Computed values

YIn3As2Br6 [Fmmm] by WC (remark: doubtful: the cell and its end members may not have kept one structure) → formation energy referenced to the P4/mmm phases of Y₂AsBr₃ and In₂AsBr₃ 3.759 meV per atom